DFT results

1. InAl2GaSb4 (space group I-4): PBEsol compression modulus 50 GPa